DFT-PBEsol gives Na2AuSn (F-43m, #216) a formation energy per atom of -0.3 eV/atom.

RPBE gives WVN2 (P-6m2) a formation energy per atom of -0.5 eV/atom.

DFT-PBEsol predicts that AlNbO4 (C2/c) has a formation energy per atom of -2.9 eV/atom.

PET-OMat-S (machine-learned potential) predicts that ZrTaC2 (P4/mmm, #123) has a formation energy per atom of -0.8 eV/atom.